Computed values

PBE predicts that a two-dimensional structure of CdGeCl₆ (cell parameters taken from CdSiCl₆) has a lowest optical phonon at the zone centre (negative if imaginary) of 48.06 cm⁻¹. PBEsol predicts that trigonal Ga₂NP in P3m1, no. 156 (P3m1 site ordering, fraction of unlike pairs = 50%) (remark: doubtful: it includes the strain energy of another functional's geometry) has an energy relative to the P3m1 order with 25% unlike pairs of 19.21 meV/atom. PBE0@PBE gives rhombohedral ZnSiN₂ in R3m, no. 160 ((0001) biaxial strain, ε = +1.2%) a calculated band gap of 2.78 eV. PBE+U predicts that monoclinic hafnium vanadium sulfide HfVS₄ in P2₁/m, no. 11 has a magnetic moment of 0.17 μB per atom. PBE gives orthorhombic tantalum oxide Ta₂O₅ in Cmmm, no. 65 ((001) biaxial strain, ε = +1.5%) (remark: doubtful) an electron effective mass of 0.42 electron masses. r2SCAN gives Hg2Zn2S3Se in P3m1 a formation energy of -0.55 eV per atom. Stillinger-Weber (force field) predicts that Cd3HgSTe3 in Imm2 has a bulk modulus of 47 GPa. r2SCAN gives orthorhombic Ga₂AlAsSb₂ in Imm2, no. 44 ((001) biaxial strain, ε = -3%) a lattice constant a of 4.111 Å, a lattice constant b of 4.120 Å, a lattice constant c of 18.39 Å, a density of 5.170 g/cm³, a mean distance to the nearest neighbour of 2.542 Å and a shortest distance from Ga to its first shell of neighbours of 2.491 Å.